{"compound": "Pu4PI5", "space_group": "C2/m", "method": "r2SCAN+U", "occupied I 5p band center relative to the Fermi level [eV]": -4.37}
{"compound": "Bi2AgSe4", "space_group": "C2/m", "method": "r2SCAN+rVV10", "occupied Se 4p band center relative to the Fermi level [eV]": -2.41}
{"compound": "In3SeS3", "space_group": "I-43m", "method": "r²SCAN", "occupied S 3p band center relative to the Fermi level [eV]": -4.13}
{"compound": "Th2KSe6", "space_group": "Immm", "method": "r2SCAN+rVV10", "occupied Se 4p band center relative to the Fermi level [eV]": -2.77}